splitting of Ta(CH3)2Cl* into Ta(CH3)Cl* and CH3* on the Al3Ta(110) surface with aluminum as the outermost layer; rev-vdW-DF2 (remark: the saddle is mainly another motion than the bond's breaking); Ta-C distance in the transition state (breaking bond): 3.98 Å; magnitude of the transition state's imaginary frequency (rigid slab): 38 cm-1; net Bader charge on the adsorbate in the transition state: -1.30 e; zero-point correction to the forward barrier: -0.03 eV